{"formula": "trigonal BeCdSeTe", "sg": "P3m1, #156", "xc": "PBEsol", "crystallographic density D_x [g/cc]": 5.451, "average nearest-neighbour interatomic distance [Å]": 2.380, "unit-cell parameter a [Å]": 4.106, "unit-cell edge length c [Å]": 6.845, "mean distance between the beryllium site and the 4 closest atoms [Å]": 2.423}
{"formula": "AsTe", "sg": "Fm-3m", "case": "-0.5% uniaxial strain along [001]", "xc": "r2SCAN", "crystallographic density D_x [g/cc]": 6.559, "average nearest-neighbour interatomic distance [Å]": 2.937, "shortest As–neighbor distance in the first coordination shell [Å]": 2.937, "maximum first-shell As–neighbour separation r_max [Å]": 2.955, "average strain perpendicular to the loading direction [%]": 0.093}
{"formula": "rhombohedral CaBiSeS", "sg": "R3m, #160", "xc": "r2SCAN", "crystallographic density D_x [g/cc]": 5.658, "average nearest-neighbour interatomic distance [Å]": 2.964, "unit-cell parameter a [Å]": 4.431, "unit-cell edge length c [Å]": 18.64, "mean distance between the bismuth site and the 6 closest atoms [Å]": 2.985}
{"formula": "monoclinic WCo4Ir4", "sg": "Cm, #8", "xc": "PBEsol", "crystallographic density D_x [g/cc]": 17.51, "average nearest-neighbour interatomic distance [Å]": 2.566, "unit-cell parameter a [Å]": 11.11, "b-axis lattice constant [Å]": 3.650, "unit-cell edge length c [Å]": 7.803, "cell angle beta (conventional cell) [deg]": 134.6}
{"formula": "monoclinic Zn6SSeTe4", "sg": "Cm, #8", "xc": "HSE06", "crystallographic density D_x [g/cc]": 5.093, "average nearest-neighbour interatomic distance [Å]": 2.509, "unit-cell parameter a [Å]": 16.40, "b-axis lattice constant [Å]": 4.286, "unit-cell edge length c [Å]": 9.756, "cell angle beta (conventional cell) [deg]": 105.5}
{"formula": "orthorhombic InAl4NAs4", "sg": "Imm2, #44", "xc": "r2SCAN", "crystallographic density D_x [g/cc]": 4.262, "average nearest-neighbour interatomic distance [Å]": 2.258, "unit-cell parameter a [Å]": 3.934, "b-axis lattice constant [Å]": 19.40, "unit-cell edge length c [Å]": 5.476, "mean distance between the indium site and the 4 closest atoms [Å]": 2.475}
{"formula": "cubic Mg2GeSe4", "sg": "Fd-3m, #227", "xc": "r2SCAN", "crystallographic density D_x [g/cc]": 4.510, "average nearest-neighbour interatomic distance [Å]": 2.490, "unit-cell parameter a [Å]": 10.88, "average distance from the Se site to the atoms in its nearest-neighbour shell [Å]": 2.410}
{"formula": "orthorhombic TaZr2Ru4Ge2Si2", "sg": "Immm, #71", "xc": "r2SCAN", "crystallographic density D_x [g/cc]": 9.338, "average nearest-neighbour interatomic distance [Å]": 2.519, "unit-cell parameter a [Å]": 3.846, "b-axis lattice constant [Å]": 6.751, "unit-cell edge length c [Å]": 13.27, "mean distance between the tantalum site and the 6 closest atoms [Å]": 2.766}